{"formula": "Zr3S2Se4", "sg": "R3", "case": "+1% uniaxial strain along [0001]", "xc": "rVV10", "strain-induced change in total energy [meV per atom]": 0.306, "longitudinal stress in uniaxial tension (+) or compression (−) [GPa]": 0.387}
{"formula": "Sr2Ge", "sg": "Fm-3m", "case": "-1% uniaxial strain along [111]", "xc": "PBEsol", "strain-induced change in total energy [meV per atom]": 0.398, "longitudinal stress in uniaxial tension (+) or compression (−) [GPa]": -0.356}
{"formula": "La3YS6", "sg": "P3m1", "case": "-1.5% biaxial strain in the (11-20) plane, other dimensions held", "xc": "GAM", "strain-induced change in total energy [meV per atom]": 5.973, "avg. in-plane stress (+ = tension) [GPa]": -1.875}
{"formula": "Cr7Ge", "sg": "No. 200", "case": "(001) plane strained biaxially by +1%, remaining dimensions unchanged", "xc": "PET-OMat-S (machine-learned potential)", "strain-induced change in total energy [meV per atom]": 3.598, "avg. in-plane stress (+ = tension) [GPa]": 4.781}
{"formula": "tetragonal copper nitroprusside (CuFeC5N6O)", "case": "(001) in-plane biaxial strain of -1.2%", "xc": "SevenNet-l3i5+D3(BJ) (machine-learned potential)", "strain-induced change in total energy [meV per atom]": 1.283, "avg. in-plane stress (+ = tension) [GPa]": -0.740}
{"formula": "cubic Hf3N4", "sg": "No. 220", "case": "+3% strain along [110], no Poisson relaxation", "xc": "r²SCAN", "strain-induced change in total energy [meV per atom]": 8.559, "longitudinal stress in uniaxial tension (+) or compression (−) [GPa]": 7.208}
{"formula": "alpha′-InAg3", "case": "[001]–[110] shear strain: +2.25%", "xc": "r2SCAN-L", "remark": "doubtful", "strain-induced change in total energy [meV per atom]": 0.082}
{"formula": "ordered Sc0.5Al0.5N", "sg": "No. 115", "case": "(001) in-plane biaxial strain of -1%", "xc": "PBEsol", "strain-induced change in total energy [meV per atom]": 1.490, "avg. in-plane stress (+ = tension) [GPa]": -1.903}
{"formula": "ZnGeO3", "sg": "Amm2", "case": "+2.4% uniaxial strain along [010], other dimensions held", "xc": "r²SCAN", "strain-induced change in total energy [meV per atom]": 6.434, "longitudinal stress in uniaxial tension (+) or compression (−) [GPa]": 5.992}
{"formula": "B2PAs", "sg": "No. 122", "case": "(100) plane strained biaxially by +1.6%, remaining dimensions unchanged", "xc": "GFN1-xTB (tight binding)", "strain-induced change in total energy [meV per atom]": 7.363, "avg. in-plane stress (+ = tension) [GPa]": 5.693}
{"formula": "Li2O", "sg": "No. 136", "case": "+1.5% strain along [100], no Poisson relaxation", "xc": "r²SCAN", "strain-induced change in total energy [meV per atom]": 0.034, "longitudinal stress in uniaxial tension (+) or compression (−) [GPa]": 1.221}
{"formula": "Zn2MgO3", "sg": "No. 156", "case": "(0001) plane strained biaxially by +4.5%, remaining dimensions unchanged", "xc": "r²SCAN", "strain-induced change in total energy [meV per atom]": 45.60, "avg. in-plane stress (+ = tension) [GPa]": 12.59}
{"formula": "hexagonal YSi2", "case": "uniaxial [1-100] strain of +3.6%", "xc": "r2SCAN+rVV10", "remark": "doubtful", "strain-induced change in total energy [meV per atom]": -8.723}
{"formula": "MgBeZnSe3", "sg": "P3m1", "case": "+2.4% shear strain between [1-100] and [0001]", "xc": "r²SCAN", "strain-induced change in total energy [meV per atom]": 0.795, "σ_shear [GPa]": 0.475}
{"formula": "SnCd2GeP4", "sg": "No. 82", "case": "(100) in-plane biaxial strain of +1.2%", "xc": "OFR2", "strain-induced change in total energy [meV per atom]": 1.925, "avg. in-plane stress (+ = tension) [GPa]": 1.087}
{"formula": "ilmenite CdSnO3", "sg": "R-3", "case": "-1.5% uniaxial strain along [11-20]", "xc": "PBEsol", "strain-induced change in total energy [meV per atom]": 1.499, "longitudinal stress in uniaxial tension (+) or compression (−) [GPa]": -2.412}
{"formula": "GaAlCuS3Br", "sg": "No. 8", "case": "[001]–[010] shear strain: +1.5%", "xc": "PET-MAD-S 1.6 (machine-learned potential)", "strain-induced change in total energy [meV per atom]": 0.384, "σ_shear [GPa]": 0.387}
{"formula": "ordered CdSe0.5Te0.5", "sg": "No. 160", "case": "uniaxial [0001] strain of -1%", "xc": "PBEsol", "strain-induced change in total energy [meV per atom]": 0.539, "longitudinal stress in uniaxial tension (+) or compression (−) [GPa]": -0.535}
{"formula": "ZnCu2SiS2Se2", "sg": "No. 42", "case": "(001) in-plane biaxial strain of -3%", "xc": "LDA", "strain-induced change in total energy [meV per atom]": 11.69, "avg. in-plane stress (+ = tension) [GPa]": -3.420}
{"formula": "BSiPN4", "sg": "R3", "case": "+1.5% biaxial strain in the (10-10) plane", "xc": "PET-MAD-S 1.6+D3(BJ) (machine-learned potential)", "strain-induced change in total energy [meV per atom]": 7.549, "avg. in-plane stress (+ = tension) [GPa]": 6.712}
{"formula": "Bi2SiO5", "sg": "No. 36", "case": "(100) in-plane biaxial strain of -1.5%", "xc": "r²SCAN", "strain-induced change in total energy [meV per atom]": 3.203, "avg. in-plane stress (+ = tension) [GPa]": -2.499}
{"formula": "CsO", "sg": "Cmce", "case": "+2.25% uniaxial strain along [010]", "xc": "PBEsol", "strain-induced change in total energy [meV per atom]": 1.192, "longitudinal stress in uniaxial tension (+) or compression (−) [GPa]": 0.660}
{"formula": "WC-type ZrTe", "case": "(10-10) in-plane biaxial strain of +0.8%", "xc": "PET-OMat-S (machine-learned potential)", "strain-induced change in total energy [meV per atom]": 1.889, "avg. in-plane stress (+ = tension) [GPa]": 1.578}
{"formula": "In3Hg3As2PSe3", "sg": "No. 8", "case": "(010) plane strained biaxially by +4.5%, remaining dimensions unchanged", "xc": "PET-MAD-S 1.6 (machine-learned potential)", "strain-induced change in total energy [meV per atom]": 41.81, "avg. in-plane stress (+ = tension) [GPa]": 4.715}